formula	space group	case	functional	remark	result
reactant complex of the gas-phase ligand exchange WO2Cl2 + SiH3N(CH3)2 → WO2(N(CH3)2)Cl + SiH3Cl	-	singlet	ωB97X-D3(BJ)	-	W-Cl distance (bond that the reaction breaks) 2.36 Å; W-Cl Mayer bond order (bond that the reaction breaks) 0.88; Si-N distance (bond that the reaction breaks) 1.81 Å; Si-N Mayer bond order (bond that the reaction breaks) 0.82; W-N distance (bond that the reaction forms) 2.28 Å; W-N Mayer bond order (bond that the reaction forms) 0.46
wurtzite GaN	P63mc	Hg on Ga's site, charge -1, no free-carrier scattering, 1e20 defects/cm³	PBEsol (partly with r2SCAN force constants) + T-matrix and Boltzmann transport	the same calculation in r2SCAN missed its lab check on dopants that give free carriers; the defect's scattering is probably a little low; from a small supercell, whose images affect the defect strongly	lattice thermal conductivity at 300 K (perpendicular to c) 89.1 W/(m K); lattice thermal conductivity at 300 K (along c) 87.4 W/(m K)
amorphous SiO2 with 4.1 OH/nm²	-	band of the Si-O stretch of OH bonded to Si (mixed with the bend of OH bonded to Si; motion of the slab's own bonds; the highest in wavenumber of 3 such; one mode per cell) at the reacting site after the step O-SiHCl2* + H2O → O-SiHCl(OH)* + HCl (earlier: SiHCl3 binds at O-H and loses Cl as HCl), 1.5 nm² cell	r2SCAN+rVV10	one small patch, and a learned potential made the glass; the product may have lower forms	mean length of the stretching bonds 1.610 Å; Cartesian force constant between the bond's two atoms (along the bond) 29.2 eV/Å²; share of the named motion in the band 39 %
InGaZnO4 (amorphous, quench rate = 3 K/ps)	-	O atom (bonded to 1 In, 1 Ga and 2 Zn; 2.75 Å from the defect) at an O vacancy holding one H (charge +1; as H on metal; the missing O was bonded to 1 In, 1 Ga and 2 Zn; nearest metals Zn at 1.8 Å, In at 2.2 Å, Zn at 2.3 Å, Zn at 3.0 Å and Ga at 3.1 Å)	r2SCAN meta-GGA	such values missed their lab check; a learned potential made the glass	quadrupole coupling C_Q of ¹⁷O -1.99 MHz; field-gradient asymmetry η 0.73
C2H4 on Si(100)(2×1) with a single OH and a single H on each dimer, the OH groups aligned on one side of the row	-	coverage 0.85 per nm², intact	r2SCAN+rVV10	at best metastable, as a reacted form is lower in r2SCAN+rVV10	shortest nonbonded distance from adsorbate C to surface H 2.26 Å; largest change in C-C bond length on adsorption 0.004 Å; largest change in C-H bond length on adsorption 0.001 Å
In-Ga-Zn oxide (amorphous, 2:1:1 metal atomic ratio)	-	In atom (neighbours O at 2.12, 2.13, 2.21, 2.25, 2.25 and 2.35 Å; nearest metal Zn at 2.87 Å; 4.93 Å from the defect) at an O vacancy (charge +1; the missing O was bonded to 1 In, 1 Ga and 1 Zn; nearest metals Ga at 1.8 Å, In at 2.3 Å, Zn at 2.6 Å, Ga at 3.4 Å and Zn at 3.5 Å)	r2SCAN meta-GGA	a learned potential made the glass; it may ionize in a larger cell; this form is never the stable one in HSE06	net s spin on the atom (in its PAW sphere) 0.004 electrons; net p spin on the atom (in its PAW sphere) 0.002 electrons; net d spin on the atom (in its PAW sphere) 0.001 electrons
the gas-phase reaction Al(CH3)3 + Si(OH)(OSiH3)3 → Al(CH3)2(OH) + Si(CH3)(OSiH3)3	-	second reactant: a molecular model of a lone silanol; surface modeled: silica	ωB97X-D3(BJ)	-	reaction entropy at 298 K and 1 bar -17.7 J/(mol K); zero-point contribution to the reaction enthalpy 4.8 kJ/mol
amorphous Ga-Zn oxide (Ga:Zn = 5:1)	-	O atom (neighbours Ga at 1.85 Å (which has 5 O), Ga at 1.87 Å (2 O), Ga at 1.96 Å (6 O); 2.94 Å from the defect) at an O vacancy holding one H (charge 0; as H on metal; the missing O was bonded to 3 Ga; nearest metals Ga at 1.6 Å, Ga at 1.8 Å, Ga at 2.3 Å, Ga at 3.4 Å and Ga at 3.5 Å)	r2SCAN meta-GGA	not checked against measurements; a learned potential made the glass; this form is never the stable one in HSE06	isotropic ¹⁷O hyperfine coupling -54.7 MHz; principal ¹⁷O hyperfine value (smallest in size) -44.9 MHz; principal ¹⁷O hyperfine value (middle in size) -45.5 MHz; principal ¹⁷O hyperfine value (largest in size) -73.7 MHz
gas-phase ion-pair formation e⁻ + SiMeCl3 → SiCl3⁻ + CH3⁺ + e⁻	-	-	r2SCAN-D4//ωB97X-D3(BJ)	not checked against measurements	thermochemical threshold energy at 0 K 11.13 eV
SiMe3Cl adsorbed on bare InP(110)	-	coverage 0.68 per nm², intact	rev-vdW-DF2//r2SCAN+rVV10	the same calculation in r2SCAN+rVV10 missed its lab check	adsorption energy (negative if bound) -0.57 eV
the gas-phase reaction TeHPh → Te + C6H6	-	-	ωB97M-V//PBE0-D3(BJ)	not checked against measurements; the products need a change of spin	activation enthalpy at 298 K (one step) 136.2 kJ/mol; Gibbs energy of activation at 298 K and 1 bar (one step) 140 kJ/mol; Gibbs energy of activation at 500 K and 1 bar (one step) 142 kJ/mol; Gibbs energy of activation at 700 K and 1 bar (one step) 145 kJ/mol
In-Ga-Zn oxide (amorphous, 5:1:3 metal atomic ratio)	-	In atom (bonded to 5 O; 3.94 Å from the defect) at an O vacancy holding one H (charge -1; as H on metal; the missing O was bonded to 3 In and 1 Zn; nearest metals In at 1.7 Å, Zn at 2.1 Å, In at 2.5 Å, In at 2.6 Å and In at 3.4 Å)	r2SCAN meta-GGA	not checked against measurements; a learned potential made the glass; it may ionize in a larger cell; metals trap two of the electrons, and in HSE06 such forms are almost never as stable as charge +1; without the cell's charged background, about 0.2 eV higher per unit of positive charge; with the core hole its sign may differ	initial-state In 1s binding-energy shift (relative to its element's mean in the defect-free film) -0.43 eV; initial-state In 1s binding-energy shift (relative to the same atom without the defect) -0.11 eV
CH3NC(CH3)NCHO + O → CH3NC(CH3)NCO + OH reaction with all species adsorbed on Cu(111)	-	-	rev-vdW-DF2	-	C-H distance in the transition state (breaking bond) 1.47 Å; H-O distance in the transition state (forming bond) 1.19 Å; magnitude of the transition state's imaginary frequency (rigid slab) 1367 cm-1; net Bader charge on the adsorbate in the transition state -1.48 e; zero-point correction to the forward barrier -0.19 eV
surface-hydroxylated m-ZrO2(-111) having 4.5 bridging hydroxyls (OH) per nm² and then taking up 1.5 HCl/nm²	-	1.33 nm² cell	RPBE//r2SCAN+rVV10	a rebuilt layer, which a real surface needn't reach	shift of the vacuum level from the unmodified surface (against the potential deep in the slab) 0.50 eV
single Cu atom on unsupported pristine monolayer hexagonal BN at 4% equibiaxial tensile strain	-	-	r2SCAN+rVV10	not checked against measurements	barrier to pass through the sheet from where it lands 5.10 eV
a single F adatom on monolayer WSe2	-	-	rev-vdW-DF2	the same calculation in r2SCAN+rVV10 missed its lab check on barriers	hopping diffusion barrier in the easiest direction 0.081 eV
gaseous FeOF2	-	name: difluorooxoiron	ωB97M-V//ωB97X-D3(BJ)	-	change in the anion's energy on relaxing from the neutral's geometry -0.55 eV
Ga0.75Sc0.25N (wurtzite), Al content 16.7% of cation sites	-	stress-free, one quasi-random Ga28Sc12Al8N48 cell	DFT-LDA	-	lattice constant a 3.230 Å; lattice constant c 5.106 Å
a 5-atom Ir cluster on bare MgO(100)	-	lowest form found, unreacted with the surface	r2SCAN+rVV10	this method missed its lab check; a larger cell may hold a lower, longer shape	binding energy per atom against isolated adatoms (positive if bound) 2.50 eV; energy to detach one atom as an isolated adatom 3.47 eV; energy per atom relative to the bulk metal 3.00 eV; binding energy per atom against free atoms (positive if bound) 4.58 eV; energy to split into adsorbed clusters of 3 and 2 atoms 4.11 eV
near-interface oxygen vacancy in a-HfO2/a-InGaZnO4	-	0.0 Å into the amorphous HfO2 from interface 1, at a site bonded to 2 Hf + 1 In + 1 Zn	HSE06 hybrid DFT	one site in one model; one charge is only metastable; includes a wider rearrangement of the stack; not converged with the cell's size; a lower structure may be missing; this method missed its lab check; includes rebonding	mass-weighted displacement ΔQ between the charge states (+2/0) 25.4 amu^½ Å
diffusion of the interstitial C along the coincidence interface of Al3Sc(111) with Ti-terminated TiN(111)	-	matched at 1:4 surface cells, rotated by 0°, TiN strained by -3.4% and -3.4%	r2SCAN meta-GGA	this method missed its lab check; an idealized interface	segregation energy from the same defect in bulk Al3Sc (negative if bound) -0.68 eV
ZrAl	#63	interstitial zirconium	PBEsol + transition-state theory with r2SCAN vibrations	the same calculation in r2SCAN missed its lab check on diffusion in compounds; its lowest form is Zr on Al's site plus Al interstitial	log10 of the defect's own diffusion coefficient in cm²/s at 300 °C (along a) -11.8
P-4m2 Si3Ge with 7.5×10²⁰ Bi atoms/cm³ occupying 2.08% of the Si positions	-	ordered alloy, periodic array of neutral dopants, site beside 2 Si and 2 Ge, at the undoped r2SCAN lattice, site symmetry mm2, no spin-orbit coupling	LAK on r2SCAN geometries	the same calculation in HSE06 missed its lab check; another form is close in energy, and other methods may prefer it; the sampled k-points may miss some valleys	optical effective mass (undoped host with as many electrons in jellium) 0.456 m_e; unscreened plasma energy (undoped host with as many electrons in jellium) 1.51 eV
HF-induced Si–Cl bond rupture in SiCl(OH)2-Cl in aqueous media	-	3 further explicit waters, etchant at 1 mol/L, associative path	ωB97M-V/SMD//B3LYP-D4	this method missed its lab check	Gibbs energy of the reactant complex relative to the separated reactants (25 °C) 16.5 kJ/mol; Gibbs energy of the first transition state relative to the separated reactants (Si-F forms and 2 H transfers, 25 °C) 44.7 kJ/mol; Gibbs energy of the intermediate relative to the separated reactants (adduct, 25 °C) -2.2 kJ/mol; Gibbs energy of the second transition state relative to the separated reactants (Si-Cl breaks, 25 °C) -1.3 kJ/mol; Gibbs energy of the product complex relative to the separated reactants (25 °C) -33.2 kJ/mol
ZnO (hexagonal, P63mc) with 6.25% Al occupancy on the Zn site (2.6×10²¹ cm⁻³)	-	periodic array of neutral dopants, at the undoped r2SCAN lattice, no spin-orbit coupling	LAK on r2SCAN geometries	the same calculation in HSE06 missed its lab check	rise of the absorption edge (undoped host with as many electrons in rigid bands) 1.965 eV; optical effective mass (undoped host with as many electrons in rigid bands) 0.579 m_e; unscreened plasma energy (undoped host with as many electrons in rigid bands) 2.51 eV
a 4-layer stack of WS2 in AbA BcB CbC BaB stacking	-	sites lettered from the bottom, anions in capitals	rev-vdW-DF2	not checked against measurements	calculated band gap 1.1 eV
gas-phase dissociative electron attachment e⁻ + Si(NMe2)3(NEtMe) → Si(NMe2)3 + NEtMe⁻	-	-	ωB97M-V//ωB97X-D3(BJ)	not checked against measurements	thermochemical threshold energy at 0 K 3.75 eV
the aqueous reaction HF + GeH2(OH)(SnH3) → GeH2F(OH) + SnH4	-	undissociated molecules at 1 mol/L in pure water, no explicit solvent	LC-ωPBE-D3(BJ)/SMD//B3LYP-D4	checked against only a few measurements; the continuum hydrates HF too weakly	Gibbs energy of reaction at 25 °C -37.2 kJ/mol
CdSe	F-43m	slip by 1/6[11-2] on (111), in the glide set, beside an intrinsic fault, as in twinning	r2SCAN meta-GGA	not checked against measurements	unstable stacking fault energy (relaxed only along the normal, relative to the perfect crystal) 575 mJ/m²; fraction of the slip at the energy's maximum (relaxed only along the normal) 0.5; greatest restoring stress (relaxed only along the normal) 7.68 GPa; fault energy after the whole slip (relaxed only along the normal, relative to the perfect crystal) 1.3 mJ/m²
Σ13 (001) twist grain boundary in fcc Al	-	-	GGA-PBEsol	not checked against measurements	work of separation 1.79 J/m²
gas-phase ion-pair formation e⁻ + Cu(dmap)2 → Cu(dmap)⁻ + dmap⁺ (rearranged) + e⁻	-	dmap: 1-dimethylamino-2-propoxo	r2SCAN-D4//ωB97X-D3(BJ)	not checked against measurements	thermochemical threshold energy at 0 K 8.30 eV
pair of neutral Al and Pd atoms in vacuum	-	lowest electronic state found, relative to the separate atoms	scalar-relativistic Hartree-Fock	not checked against measurements	interaction energy (0.5 Å apart) 1135.3 eV; interaction energy (0.6 Å apart) 647.9 eV; interaction energy (0.7 Å apart) 392.4 eV; interaction energy (0.8 Å apart) 246.8 eV; interaction energy (0.9 Å apart) 157.0 eV; interaction energy (1 Å apart) 99.17 eV